Compound, Case, Theory, Remark, "Thickness-extensional coupling factor squared, k_t² [%]"
gadolinium-doped wurtzite AlN (16.7% of cation sites), "(0001) thin film under 0% biaxial strain, one quasirandom Al40Gd8N48 supercell", r2SCAN+rVV10, this method missed its lab check, 7.6
"calcium- and titanium-codoped wurtzite AlN, with 16.7% and 16.7% of cation sites occupied, respectively", "cell and ions relaxed to zero stress, single Al32Ca8Ti8N48 SQS cell", r²SCAN, the same calculation in r2SCAN+rVV10 missed its lab check, 6.3
lutetium-doped wurtzite Al0.75Sc0.25N (8.33% of cation sites), "cell and ions relaxed to zero stress, single Al32Sc12Lu4N48 SQS cell", LDA, the same calculation in r2SCAN+rVV10 missed its lab check, 22.5
cation-deficient wurtzite GaN with 2.08% of cation sites vacant to compensate Si on 6.25% of cation sites, "cell and ions relaxed to zero stress, single Ga44Si3N48 SQS cell", r2SCAN+rVV10, not checked against measurements, 1.8
lanthanum-doped wurtzite GaN (8.33% of cation sites), "cell and ions relaxed to zero stress, single Ga44La4N48 SQS cell", PBEsol, not checked against measurements, 2.3
ytterbium-doped wurtzite GaN (16.7% of cation sites), "cell and ions relaxed to zero stress, single Ga40Yb8N48 SQS cell", r²SCAN, not checked against measurements, 4.8
"wurtzite GaN with Sc on 25% of the cation sites, with the dopants filling adjacent basal planes in turn", "stress-free, Ga36Sc12N48 cell", r2SCAN+rVV10, not checked against measurements, 2.0
scandium-doped wurtzite GaN (50% of cation sites), "(0001) thin film under +1% biaxial strain, one quasirandom Ga24Sc24N48 supercell", r2SCAN+rVV10, not checked against measurements, 34.5
wurtzite GaN with Lu on 33.3% of the cation sites, "(0001) film at +3% biaxial strain, one quasi-random Ga32Lu16N48 cell", r2SCAN+rVV10, not checked against measurements, 19.8
"beryllium- and tin-codoped wurtzite GaN, with 12.5% and 12.5% of cation sites occupied, respectively", "cell and ions relaxed to zero stress, single Ga36Be6Sn6N48 SQS cell", LDA, not checked against measurements, 2.2
"lithium- and silicon-codoped wurtzite GaN, with 12.5% and 25% of cation sites occupied, respectively", "cell and ions relaxed to zero stress, single Ga30Si12Li6N48 SQS cell", r²SCAN, not checked against measurements, 1.4
dysprosium-doped wurtzite GaN (33.3% of cation sites), "cell and ions relaxed to zero stress, single Ga32Dy16N48 SQS cell", r2SCAN+rVV10, not checked against measurements, 9.4
gadolinium-doped wurtzite AlN (16.7% of cation sites), "cell and ions relaxed to zero stress, single Al40Gd8N48 SQS cell", PBEsol, the same calculation in r2SCAN+rVV10 missed its lab check, 8.9
wurtzite GaN with Li on 8.33% of the cation sites and Nb on 8.33% of the cation sites, "stress-free, one quasi-random Ga40Li4Nb4N48 cell", r2SCAN+rVV10, not checked against measurements, 1.8
"calcium- and zirconium-codoped wurtzite Al0.75Sc0.25N, with 2.08% and 2.08% of cation sites occupied, respectively", "cell and ions relaxed to zero stress, single Al34Sc12ZrCaN48 SQS cell", r²SCAN, the same calculation in r2SCAN+rVV10 missed its lab check, 14.7
"magnesium- and germanium-codoped wurtzite AlN, with 8.33% and 8.33% of cation sites occupied, respectively", "cell and ions relaxed to zero stress, single Al40Mg4Ge4N48 SQS cell", HSE06, the same calculation in r2SCAN+rVV10 missed its lab check, 6.9
"magnesium- and silicon-codoped wurtzite GaN, with 16.7% and 16.7% of cation sites occupied, respectively", "(0001) thin film under 0% biaxial strain, one quasirandom Ga32Mg8Si8N48 supercell", r²SCAN, not checked against measurements, 2.1
"zinc- and tin-codoped wurtzite GaN, with 4.17% and 4.17% of cation sites occupied, respectively", "cell and ions relaxed to zero stress, single Ga44Zn2Sn2N48 SQS cell", PBEsol, not checked against measurements, 1.6
lanthanum-doped wurtzite Al0.75Sc0.25N (16.7% of cation sites), "(0001) thin film under 0% biaxial strain, one quasirandom Al28Sc12La8N48 supercell", r2SCAN+rVV10, this method missed its lab check, 11.5
wurtzite AlN with La on 8.33% of the cation sites, "(0001) film at 0% biaxial strain, one quasi-random Al44La4N48 cell", LDA, the same calculation in r2SCAN+rVV10 missed its lab check, 7.6
"zinc- and hafnium-codoped wurtzite GaN, with 25% and 25% of cation sites occupied, respectively", "cell and ions relaxed to zero stress, single Ga24Zn12Hf12N48 SQS cell", r²SCAN, not checked against measurements, 15.5
wurtzite AlN with Mg on 12.5% of the cation sites and W on 4.17% of the cation sites, "stress-free, one quasi-random Al40Mg6W2N48 cell", HSE06, the same calculation in r2SCAN+rVV10 missed its lab check, 10.8
wurtzite GaN with Sr on 25% of the cation sites and Zr on 25% of the cation sites, "stress-free, one quasi-random Ga24Sr12Zr12N48 cell", HSE06, not checked against measurements, 11.8
wurtzite AlN with Li on 16.7% of the cation sites and Ta on 16.7% of the cation sites, "stress-free, one quasi-random Al32Li8Ta8N48 cell", HSE06, the same calculation in r2SCAN+rVV10 missed its lab check; functionals disagree widely, 28.3